r2SCAN+rVV10 gives a free-standing (110) film of 6 cation layers cut from rutile (P42/mnm) SnO2 (2×1 cell, bare, doped with 2 Al for Sn and 1 O vacancy per 43 Å² cell, dopants in the middle layers) (remark: not checked against measurements; the k-mesh can miss a band edge) a surface ionization potential on the side where the vacuum level lies higher of 7.77 eV, an E_vac − E_VBM at the surface with the lower E_vac of 7.69 eV, an electron affinity (E_vac − EC), higher-E_vac face of 6.43 eV, an electron affinity (E_vac − EC), lower-E_vac surface of 6.35 eV and a theoretical band gap (counting any surface states) of 1.34 eV.
r2SCAN+rVV10 gives wz-GaN:Li,Zr with 8.33% Li and 16.7% Zr as percentages of all cation sites (zero external stress, random alloy modelled by one Ga36Zr8Li4N48 SQS) (remark: not checked against measurements) a static k value perpendicular to the c-axis at fixed strain of 11.00 and a clamped static relative permittivity along the c axis of 13.45.
RPBE-D3//r2SCAN+rVV10 predicts that HBr adsorbed on Si(111), with one OH on each top Si atom (coverage 0.87 per nm², intact) (remark: not checked against measurements; an idealized termination; at best metastable, as a reacted form is lower in r2SCAN+rVV10) has a binding energy to the surface (negative if bound) of -0.20 eV.
PBE0-D3(BJ) gives the gas-phase reaction CH3CH2N(CH3)CH3 → HN(CH3)2 + C2H4 an imaginary frequency of the transition state (magnitude) of 992 cm-1, a length of the breaking C-H bond in the transition state of 1.721 angstrom, a length of the breaking C-N bond in the transition state of 1.569 angstrom and a N-H bond length in the transition state (forming bond) of 1.141 angstrom.